First-principles data

- GaAl4PSb4 (Imm2), (100) slab, thickness t = 8.5 Å: LDA (remark: doubtful: it includes the strain energy of another functional's geometry) surface energy 0.69 J/m²
- Au4Zn (R-3m), (10-11) slab, thickness t = 5.0 Å: HISS (remark: doubtful: it includes the strain energy of another functional's geometry) surface energy 0.87 J/m²
- SnPtO4 (Cmmm), (100) slab, thickness t = 9.8 Å: GGA-PBEsol surface energy 1.55 J/m²
- SrCu2SiS4 (I-42m), (100) slab, thickness t = 6.1 Å: SG4 (remark: doubtful: it includes the strain energy of another functional's geometry) surface energy 0.37 J/m²